Simulation summary

| Crystal | System | Functional | Remark | Mean length of the stretching bonds [Å] | Cartesian force constant between the bond's two atoms (along the bond) [eV/Å²] | Hydrogen-bond length from H to O [Å] |
|---|---|---|---|---|---|---|
| α-cristobalite SiO2(101) with a single-silanol density of 4.9 nm⁻² | band of the O-H stretch of hydrogen-bonded OH bonded to Si (the higher in wavenumber of 2 such; one mode per cell) at the reacting site after the step O-H* + SiMe3(OMe) → O-SiMe2(OMe)* + CH4, 1.6 nm² cell | r2SCAN+rVV10 | the product may have lower forms | 0.973 | 43.8 | 1.88 |